{"compound": "amorphous InGaZnO4 (cooled at 3 K/ps)", "system": "In atom (bonded to 6 O at 2.04 to 2.43 Å), defect-free, quenched sample 5", "method": "r2SCAN with semicore states", "remark": "such values missed their lab check, which had only other elements; a learned potential made the glass", "indium-115 quadrupolar coupling C_Q [MHz]": -306}